Calculations on PdNi2Se4 (space group Cmmm, orthorhombic) with GGA-PBEsol yield a speed of sound (shear waves, polycrystal) of 1.896 km s⁻¹ and a Debye temperature from elastic constants of 246.1 K.
With HSEsol, we obtain for ordered Mg0.25Hg0.5Zn0.25Se (space group P-42m, tetragonal) a calculated E_gap of 1.16 eV.
Calculations on ordered Ta0.5Nb0.5S (space group P-31m, trigonal) with r2SCAN meta-GGA yield a cell volume per atom of 15.4 Å^3/atom.
Calculations on ordered Hg0.5Cd0.5S0.5Se0.5 (space group R3m, rhombohedral) with GGA-PBEsol yield a lowest optical-branch frequency at the BZ center (negative for an imaginary mode) of 27.75 cm^-1, a Tr(κL)/3 at room temperature of 2.170 W/m·K, a κL (⊥ c, 300 K) of 2.256 W/m·K and an average lattice thermal conductivity of the isotopically pure crystal at room temperature of 2.189 W/m·K.
Calculations on B6SbP5 (space group P31m, trigonal) with PET-OMat-S+D3(BJ) (machine-learned potential) yield a cell volume per atom of 12.3 Å^3/atom.
With HSE06 hybrid DFT, we obtain for LaCsTe2 (space group R3m, rhombohedral) (uniaxial strain ∥ [11-20]: +2.4%) a cell volume per atom of 44.3 Å^3/atom.
With PET-OMAD-S (machine-learned potential), we obtain for Si5C3Ge2 (space group I-4m2, tetragonal) an elastic constant C11 of 201.8 GPa, an elastic constant C12 of 77.45 GPa, an elastic constant C13 of 126.5 GPa, an elastic constant C33 of 203.4 GPa and an elastic constant C44 of -72.94 GPa.
With PET-MAD-S 1.6+D3(BJ) (machine-learned potential), we obtain for SnC2N4 (space group Pn-3m, cubic) (remark: without LO-TO splitting) a top zone-centre optical mode of 2345 cm^-1.
With r2SCAN meta-GGA, we obtain for rock-salt ScSe (space group Fm-3m, cubic) a density of states N(E) averaged over approximately EF ± 0.2 eV of 0.608 states/eV per atom, an avg. Fermi velocity vF of 6.610 10⁵ m/s, an isotropically averaged Drude plasma energy of 6.006 eV, a ρ0λ averaged over transport directions of 9.594 10⁻¹⁶ Ω m² and an energy relative to the P63/mmc phase of 34.41 meV/atom.
Calculations on Ge5Si2C (space group P3m1, trigonal) (+1.5% uniaxial deformation along [11-20], cell otherwise fixed) with r2SCAN meta-GGA (remark: without LO-TO splitting) yield a top zone-centre optical mode of 740 cm^-1.
Calculations on TiHfCN (space group Pmn21, orthorhombic) with r2SCAN meta-GGA yield an intrinsic resistivity at 300 K of 26.9 micro-ohm cm.
Calculations on SnCdCu2S2Te2 (space group C2, monoclinic) with HSE06 hybrid DFT yield a calculated E_gap of 0.97 eV.